Computed values

compound & space group & theory & calculated E$_{g}$^dir [eV] \\
\hline
monoclinic ScBiO$_{4}$ & P2/c & HSE & 2.612 \\